C26H16Te2 (P2/c) by vdW-DF-cx -> computed energy band gap 2.10 eV
SnIn₂GeP₄ (Fmm2), ε_biax = +3% in the (001) plane by GGA-PBEsol -> computed energy band gap 0.00 eV
In₂AlAs₃ (Cm), fixed In₂AlSb₃ cell by HSE -> computed energy band gap 0.00 eV
Mo2SSe3 (P3m1), +3% biaxial strain in the (0001) plane, other dimensions held by GLLB-SC -> computed energy band gap 0.50 eV
TiSn₂Te₆ (R3̄), 67% unlike-species pairs, R3̄ ordering by MS-B86bl -> computed energy band gap 0.00 eV
TaVNi₆ (Pmm2) by SOGGA -> computed energy band gap 0.00 eV
Rb₂NaTa₃S₉ (P3̄m1) by HSE -> computed energy band gap 0.00 eV
Hf₂Ni₄ZnGa (P3̄m1) by LAK -> computed energy band gap 0.00 eV
SrNiRuGe2 (I-4m2) by HSE -> computed energy band gap 0.00 eV
Ti₃Co₂Au₃ (P6̄2m) by HSE -> computed energy band gap 0.00 eV
Pb₄SbBr₅ (C2/m) by GGA-PBEsol -> computed energy band gap 0.89 eV
CaCu₂O₂ (I4₁/amd), fixed SrCu₂O₂ cell by r²SCAN -> computed energy band gap 1.81 eV
CaMg₂Hf₉P₃ (P3̄m1) by HSE -> computed energy band gap 0.00 eV
HgCN2 (P21/c), -1.5% biaxial strain in the (001) plane by HSE -> computed energy band gap 3.08 eV
LiHg₂InS₄ (Pmn2₁) by r2SCANh+SOC -> computed energy band gap 1.82 eV
Cr₃Cu₇ (C2/m) by r²SCAN (remark: not the ground state) -> computed energy band gap 0.00 eV
C₁₆H₄Cl₄N₄ (P1̄) by LDA -> computed energy band gap 1.60 eV
RuO₄ (C2/c), [100] axis strained uniaxially by -1.5% by HSE06+D3(BJ) -> computed energy band gap 3.47 eV
HfPtSe₄ (P1), 33% unlike-species pairs, Cm ordering by LDA -> computed energy band gap 0.20 eV
Ba₆Bi₃O₂ (I4/mmm) by r²SCAN -> computed energy band gap 0.00 eV
Ce₂CN₂O₂ (P3̄m1) by GGA-PBEsol -> computed energy band gap 0.00 eV
CaIrGaSn (Cmc21), at 2 GPa by rev-vdW-DF2 -> computed energy band gap 0.00 eV
Pt₂NiAg₃ (C2/m), fixed Pt₂NiCu₃ cell by r2SCAN+rVV10 -> computed energy band gap 0.00 eV
CoPt (P-3m1), +0.5% biaxial strain in the (0001) plane by GGA-PBEsol -> computed energy band gap 0.00 eV; vs measured: unstrained CoPt (phase not stated): band gap = 0 eV (metallic, no gap)